TiMo2WTe8 [Pmm2] by rev-vdW-DF2 -> unit cell dimension a 3.567 Å, lattice constant b 13.83 Å, unit cell dimension c 6.221 Å, ρ 7.813 g/cm^3, average nearest-neighbor distance 2.739 Å, minimum first-shell distance around W 2.737 Å
EuPbS₂ [No. 166], (0001) in-plane biaxial strain of -3% by DFT-PBE -> unit cell dimension a 4.087 Å, unit cell dimension c 21.26 Å, ρ 6.857 g/cm^3, average nearest-neighbor distance 2.926 Å, minimum first-shell distance around Eu 2.900 Å, largest Eu–ligand distance in the first coordination shell 2.900 Å
MgCd2Zn2Te5 [Imm2], -1% biaxial strain in the (001) plane by DFT-PBEsol -> unit cell dimension a 4.403 Å, lattice constant b 4.409 Å, unit cell dimension c 32.15 Å, ρ 5.417 g/cm^3, average nearest-neighbor distance 2.698 Å, minimum first-shell distance around Mg 2.763 Å
Pt₂PdNiSi₄ [No. 6], pressurized to 4 GPa by DFT-PBE -> unit cell dimension a 5.491 Å, lattice constant b 3.494 Å, unit cell dimension c 5.924 Å, ρ 9.754 g/cm^3, average nearest-neighbor distance 2.382 Å, minimum first-shell distance around Pt 2.366 Å